Computed values

| compound | case | functional | remark | ⁹¹Zr quadrupole coupling constant C$_Q$ [MHz] | spin density integrated over the atom's Voronoi cell [electrons] |
|---|---|---|---|---|---|
| baddeleyite (ZrO$_2$) | Sc-on-Zr substitution paired with a La-on-Zr substitution, charge -1, spin 1/2, about C1 symmetry, nucleus: Zr with 7 O at 2.03 to 2.35 Å, 3.84 Å from the atom with the most spin | PBEsol on HSE06 geometries | this charge is never the stable one | -24.5 | 0.004 |